{"compound": "In0.5Ga0.5Sb/In0.0625Al0.9375Sb on In0.25Al0.75Sb(001)", "method": "HSE06 with spin–orbit coupling", "conduction-band edge of In₀.₀₆₂₅Al₀.₉₃₇₅Sb above that of In₀.₅Ga₀.₅Sb [eV]": 0.686, "valence-band edge of In₀.₅Ga₀.₅Sb above that of In₀.₀₆₂₅Al₀.₉₃₇₅Sb [eV]": 0.434, "calculated energy gap of In₀.₅Ga₀.₅Sb [eV]": 0.271, "calculated energy gap of In₀.₀₆₂₅Al₀.₉₃₇₅Sb [eV]": 1.39}